Computed values

With EAM (force field), we obtain for Ni6PtPd [Cm, no. 8] (remark: without LO-TO splitting) a maximum zone-center phonon frequency (no LO-TO splitting) of 288 1/cm.
Calculations on RuNi2Pt2Pd [P4/mmm] with PBEsol+DMFT yield a largest paramagnetic-state d-shell local moment at long times of 0.366 μB, an instantaneous d-shell moment (maximum over sites) of 1.614 μB and a quasiparticle mass enhancement factor m*/m_b of 1.807.
With MS-PBEl, we obtain for Y2FeC2 [C2/m, no. 12] (+3% biaxial strain in the (001) plane) (remark: doubtful: the cells may be in different spin or electronic states, so their differences needn't come from the stated change) a N(E) within ~0.2 eV of E_F of 0.488 states/eV per atom, a spin polarization near the Fermi level of 0.26 % and a largest atomic spin magnetic moment of 1.013 μB.
Calculations on Hf2Ge [I4/mcm, no. 140] (+1.6% biaxial strain in the (110) plane, other dimensions held) with r2SCAN+SOC (remark: doubtful) yield a N(E) within ~0.2 eV of E_F of 0.373 states/eV per atom.
With HSE06, we obtain for Zr2N2Te [P-3m1, no. 164] (+0.75% uniaxial strain along [11-20]) a N(E) within ~0.2 eV of E_F of 0.070 states/eV per atom.
With PBEsol+DMFT, we obtain for MoNbAs3 [C2/m, no. 12] a largest paramagnetic-state d-shell local moment at long times of 0.135 μB, an instantaneous d-shell moment (maximum over sites) of 1.767 μB and a quasiparticle mass enhancement factor m*/m_b of 1.115.
With PBEsol, we obtain for IrRh6Cd [P4/mmm, no. 123] (on the lattice of IrRh6Zn) a c44 of 184.7 GPa, a Poisson's ratio (Hill) of 0.292, a polycrystalline longitudinal sound velocity of 6.143 km/s, a transverse acoustic velocity v_T in polycrystalline form of 3.331 km/s and a θ_D from elastic constants of 464.2 K.
With TASK, we obtain for La3TaSe7 [Cmcm, no. 63] a computed smallest direct gap of 1.302 eV.